zinc-blende GaSb in F-43m, vacancy of Sb, net spin 1 μB at charge 0 and 0 μB at charge -1 by DD-r2SCAN (remark: one charge is never the lowest (negative U); the same atoms are lower as another defect) → mass-weighted lattice relaxation ΔQ between the 0 and -1 charge states 17.80 amu^½ Å, ΔR_max between charge states 0 and -1 1.10 Å
monoclinic Ga₂O₃, Se substitutional on O (Se_O), charge +1, spin 1/2, on the O site with 3 Ga at a mean 1.91 Å, about C1 symmetry, nucleus: O with 3 Ga at 1.88 to 2.03 Å, 2.56 Å from the atom with the most spin by DD-PBE0 on HSE06 geometries (remark: this charge is never the stable one) → isotropic ¹⁷O HFCC -80.4 MHz, axial component of the ¹⁷O hyperfine tensor, (A∥ − A_iso)/2 -35.2 MHz, ¹⁷O quadrupole coupling constant 3.94 MHz, Voronoi spin population of the atom 0.214 electrons
hydroxylated α-cristobalite SiO₂(101) (single silanols, 4.9 OH/nm²), band of the C-O stretch of CO bonded to Ru (the lower in wavenumber of 2 such; one mode per cell) at the reacting site after the step O-Ru(C5H5)(CO)2* + H2O → O-Ru(OH)(CO)2* + CpH (earlier: RuCpEt(CO)2 binds at O-H and loses Et as C2H6), 1.6 nm² cell by r2SCAN+rVV10 (remark: not checked against measurements; the product may have lower forms) → infrared intensity per cell for polarization perpendicular to the surface 110 km/mol
hydroxyl-terminated wurtzite ZnO(0001) with bridging OH at a surface density of 5.6 nm⁻², surface O atom (bonded to H and Zn; accepting an H bond from O; 0.6 Å above the adsorbate-free surface's top heavy atom) beside intact adsorbed Si2H6, coverage 0.92 per nm² by r2SCAN+rVV10 (remark: the slab has an unscreened polarization field; at best metastable, as a reacted form is lower; a bond of the surface opens) → bonded O–H distance 0.96 Å, bonded O–Zn distance 1.94 Å, r(H···A) as hydrogen-bond acceptor from O–H 1.47 Å